Simulation summary

bare TiN(100), (dimethylamino)dimethyl(3,3,3-trifluoropropyl)silane adsorbed, 1.16 nm² cell by transition-state theory on optB88-vdW//r²SCAN+rVV10 (remark: not checked against measurements) => Arrhenius activation energy of molecular desorption (250 °C) 1.28 eV, log10 of the rate constant of molecular desorption in s⁻¹ (150 °C) 4.9, log10 of the rate constant of molecular desorption in s⁻¹ (250 °C) 7.9, log10 of the rate constant of molecular desorption in s⁻¹ (350 °C) 9.9, log10 of the rate constant of molecular desorption in s⁻¹ (450 °C) 11.2
clean W(110) surface, reaction HfI4 → HfI3* + I* at a full inhibitor layer of aniline (bound by aniline → C6H6N* + ½ H2; 2.7 per nm²), less one molecule per cell,, cell footprint 1.48 nm² by rev-vdW-DF2//r²SCAN+rVV10 (remark: not checked against measurements) => transition-state energy (relative to the separated reactants) -1.70 eV, activation barrier (from the adsorbed state) 0.65 eV, shift of the transition-state energy by the inhibitor (inhibited less uninhibited surface, each at its best site) 3.00 eV
hydroxylated hexagonal La2O3(0001), with 10.0 OH per nm², RuO4 adsorbed, 1.20 nm² cell by r²SCAN+rVV10 (remark: an electron probably moves on adsorption; its electronic state is in doubt; the slab has a lower form; the surface has many forms, and lower ones may exist) => change in the cell's dipole moment on adsorption (positive if its positive end points outward) -0.53 e Å, zero-point correction to the adsorption energy 0.03 eV, harmonic entropy of adsorption (250 °C, 1 bar) -156 J/(mol K)
methylated amorphous SiO2 with 2.8 Si-CH3/nm² and 1.4 OH/nm² (model of SiOCH), reaction OH* + PhPO3H2 → C6H6O3P* + H2O (PhPO3H2 = phenylphosphonic acid), cell footprint 1.45 nm² by r²SCAN+rVV10 (remark: one patch of a glass that a learned potential made; the slab may have a lower form) => H-O distance at the transition state (a bond that the reaction forms) 1.00 Å, Si-O distance at the transition state (a bond that the reaction forms) 1.68 Å, O-H distance at the transition state (a bond that the reaction breaks) 1.63 Å, Si-O distance at the transition state (a bond that the reaction breaks) 2.16 Å, lower bound on the transition state's imaginary frequency 91 cm-1, zero-point correction to the transition-state energy (relative to the separated reactants) 0.06 eV
silicon (100)-(2×1) surface in which every dimer carries one NH2 group and one hydrogen atom (NH2 always on the same side of the row), HfCl4 adsorbed on a full inhibitor layer of butanethiol (bound by BuSH + NH2* → C4H9S* + NH3; 3.4 per nm²), cell footprint 1.18 nm² by transition-state theory on r²SCAN+rVV10 (remark: not checked against measurements; with estimated vibrations) => Arrhenius activation energy of molecular desorption (250 °C) 0.83 eV, log10 of the prefactor of molecular desorption in s⁻¹ (250 °C) 17.0, log10 of the rate constant of molecular desorption in s⁻¹ (150 °C) 7.1, log10 of the rate constant of molecular desorption in s⁻¹ (250 °C) 9.0, log10 of the rate constant of molecular desorption in s⁻¹ (350 °C) 10.3
bare Cu(110), reaction Ru(tmm)(CO)3 → Ru(CO)3* + tmm* (Ru(tmm)(CO)3 = tricarbonyl(trimethylenemethane)ruthenium) at a full inhibitor layer of (dimethylamino)trimethylsilane (bound by SiMe3(NMe2) → SiC5H14N* + ½ H2; 1.9 per nm²), less one molecule per cell,, 1.08 nm² cell by rev-vdW-DF2//r²SCAN+rVV10 (remark: not checked against measurements) => reaction energy (from the separated reactants to the adsorbed products) -1.73 eV
GaN(0001), with OH on three in four of the top Ga atoms and H2O on the rest, tetrakis(dimethylamido)hafnium adsorbed, 1.05 nm² cell, gas at 10 Pa by transition-state theory on rev-vdW-DF2//r²SCAN+rVV10 (remark: not checked against measurements; a lower, reacted state exists; the polar slab has an unscreened field; the slab has a lower form) => log10 of the equilibrium fractional coverage by the intact molecule, ignoring reactions (250 °C) -11.9
amorphous MoO3 with an OH density of 4.1 nm⁻², as a model of native Mo oxide, reaction O-H* + Ru(tmm)(CO)3 → O-Ru(CO)3(tmm·H)* (Ru(tmm)(CO)3 = tricarbonyl(trimethylenemethane)ruthenium) at a full inhibitor layer of ethanol (bound by EtOH + OH* → C2H5O* + H2O; 3.4 per nm²), less one molecule per cell,, 1.46 nm² periodic slab, gas held at 10 Pa by transition-state theory on optB88-vdW//r²SCAN+rVV10 (remark: not checked against measurements; a higher saddle may lie on the way; a structure isn't fully relaxed; from a constrained structure, not a true saddle; one patch of a glass that a learned potential made; with estimated vibrations) => Arrhenius activation energy of the reaction from the adsorbed state (250 °C) 0.63 eV, log10 of the rate constant of the reaction from the adsorbed state in s⁻¹ (250 °C) 7.1, log10 of the reverse rate constant in s⁻¹ (250 °C) 2.1, log10 of the forward rate per site in s⁻¹, ignoring the reverse reaction (250 °C) 1.4